First-principles data

Crystal, Symmetry, System, Theory, Substitution energy [eV]
4H-SnS2, No. 186, "Ca on the Sn site (Ca(Sn)), 1/8 substitution", rVV10, -0.6